Computed values

We ran r²SCAN+rVV10 on a shorted thin-film capacitor of wurtzite-structured Al0.75Y0.25N(0001) with Si-terminated NiSi2(111) as top and bottom electrodes (8 cation planes thick, ordered alloy with zigzag chains of the rarer cation, fluorite-type NiSi2 strained to fit the film, abrupt single-domain model) (remark: not checked against measurements) and found that its through-thickness electric field in the film (positive along P, negative against it) is -2.0 MV/cm.
We ran rev-vdW-DF2//r²SCAN+rVV10 on the removal of one surface atom as GeH(g) on Si0.5Ge0.5(100)-2×1 capped with one H per dimer atom (periodic surface cell, 1.23 nm² in area) (remark: not checked against measurements; an upper bound; one random arrangement of the alloy) and found that its lowest-energy removal cost among the sites examined, any ligands taken off the surface is 5.34 eV.
We ran optB88-vdW on SiH3Cl adsorbed on bare C54-TiSi2(001) (coverage 0.64 per nm², reacted: split into SiH3 (on Si and Ti) and Cl (on Ti), 1 Si-Cl bond opened) (remark: not checked against measurements; the thin slab distorts; the surface is metastable, as it has a lower form; other products may be lower) and found that its reactive adsorption energy relative to the gas-phase molecule (negative = exothermic) is -2.31 eV.
We ran r²SCAN on mode I cleavage on (001) in Nb-Al compound NbAl3 (No. 139) (D022 structure, cut between atomic planes 2.14 Å apart, with Al outermost on one side and Nb and Al on the other) and found that its tensile stress across the cleavage plane when rigidly opened by 1.05 Å is 25.9 GPa, its tensile stress across the cleavage plane when rigidly opened by 1.4 Å is 19.0 GPa, its tensile stress across the cleavage plane when rigidly opened by 1.9 Å is 10.2 GPa, its tensile stress across the cleavage plane when rigidly opened by 2.6 Å is 3.47 GPa and its tensile stress across the cleavage plane when rigidly opened by 3.6 Å is 0.73 GPa.
We ran r²SCAN + T-matrix on Sb on the P site in zinc-blende AlP (No. 216) (charge state q = 0) (remark: not checked against measurements) and found that its phonon frequency at the scattering resonance is 2.6 THz.
When an O atom (bonded to 2 In and 2 Ga; 3.61 Å from the defect) at an O vacancy holding one H (charge +1; as H on metal; the missing O was bonded to 1 In and 2 Zn; nearest metals Zn at 1.8 Å, In at 2.2 Å, Zn at 2.3 Å, In at 2.8 Å and Ga at 3.1 Å) in a-InGaZnO4 (cooling rate 270 K/ps) is calculated with LAK on r²SCAN geometries (remark: such values missed their lab check; a learned potential made the glass; includes a lasting rearrangement of the glass), the nuclear quadrupole coupling constant C_Q of ¹⁷O is 1.65 MHz.
When P on the Si site neighboring N on the O site in low quartz (SiO2) (most stable configuration of each charge state) is calculated with r²SCAN (remark: not checked against measurements), the relaxation volume ΔV_rel of the 0 charge state is -4.1 Å^3, the rate of change of formation energy with (001) in-plane biaxial tensile strain at charge 0 is 16 meV/%, the rate of change of the formation energy with uniaxial-stress tensile strain along [100], q = 0, lowest value over orientations is -2 meV/% and the dE_f/dε for uniaxial stress ∥ [100] (ε > 0 in tension, q = 0, max. over orientations) is 19 meV/%.
We ran DD-RSH-CAM on interstitial Cl in zirconium oxide ZrO2 (No. 29) (remark: this charge state isn't settled) and found that its closest chlorine–oxygen distance, charge state +3 is 1.58 Å and its closest chlorine–zirconium distance, charge state -3 is 2.42 Å.
We ran LAK on r²SCAN geometries on an H atom (neighbours In at 1.81 Å (which has 5 O), In at 2.02 Å (5 O); nearest O at 2.40 and 2.48 Å) at an O vacancy holding two H (charge 0; as two H on metals; the missing O was bonded to 4 In; nearest metals In at 2.1 Å, In at 2.2 Å, In at 2.7 Å, In at 3.0 Å and In at 3.5 Å) in a-In-Zn-O (cation ratio In:Zn = 2:1) (remark: such values missed their lab check, which had only other elements; a learned potential made the glass; the structure isn't a minimum in HSE06) and found that its ²H quadrupole coupling constant C_Q is 0.048 MHz and its EFG asymmetry parameter η is 0.41.
When HfO2 in the centrosymmetric orthorhombic Pbcn structure with gadolinium and scandium substituting for 6.25% and 6.25% of the cations, respectively, and charge-balancing vacancies at 3.12% of the oxygen positions (σ = 0, single SQS configuration, Hf28Gd2Sc2O62) is calculated with r²SCAN+rVV10, the cell volume normalised by the number of cation sites is 36.40 Å^3.
When the band of the antisymmetric C-H stretch of CH3 bonded to C (mixed with the antisymmetric C-H stretch of CH3 bonded to N; 8 modes per cell) at the reacting site after the step Hf(NEtMe)4 → Hf(NEtMe)3* + NEtMe* on bare Si(100), with buckled dimers (p(2×2)) (1.2 nm² cell) is calculated with r²SCAN+rVV10 (remark: not checked against measurements; this method's intensities are noisy on Si and Ge, and weak ones by twofold or more; the product may have lower forms), the infrared intensity per cell for polarization perpendicular to the surface is 33 km/mol.
When Cu(P(CH3)3)(acac) dissociation to Cu(acac) + P(CH3)3 (all species adsorbed on Cu(111)) (acac: acetylacetonate) is calculated with optB88-vdW//rev-vdW-DF2 (remark: the same calculation in rev-vdW-DF2 missed its lab check), the transition-state energy relative to the adsorbed reactant is 0.39 eV and the transition-state level on the energy profile, with the gas-phase reactant as zero is -1.62 eV.